Computed values

Compound, Symmetry, Case, Theory, Result
Cs3KRb2Au3Cl3, No. 8, -, DFT (PBEsol), static dielectric constant 6.3
GaAlSSe2, Cc, -3% biaxial strain in the (001) plane, DFT (LDA), "energy relative to the unstrained cell 14.23 meV/atom; mean in-plane stress, positive in tension -3.550 GPa"